Task: estimate the mBJ result for BaAl2O4 (P6322) (-2.4% biaxial strain in the (0001) plane).
Answer: m_e* 0.52 m_0